Crystal, Space group, Case, Method, Result
CoBaSi, P4/nmm, "(100) face, 3.9 Å thick", PBEsol, N(E) within ~0.2 eV of EF 0.969 states/eV per atom; maximum site-projected spin moment 0.000 Bohr magnetons
CuMoTi₂, P4/mmm, "(110) face, 8.9 Å thick", LDA, N(E) within ~0.2 eV of EF 1.062 states/eV per atom
Al₂CoIr, P4/mmm, "(110) face, 4.1 Å thick", HSE06, N(E) within ~0.2 eV of EF 0.333 states/eV per atom; spin polarisation near the Fermi level 6.43 %; maximum site-projected spin moment 1.799 Bohr magnetons
ScGeSe₃, Cmc2₁, "freestanding sheet, 2-layer slab", HSE06, N(E) within ~0.2 eV of EF 0.175 states/eV per atom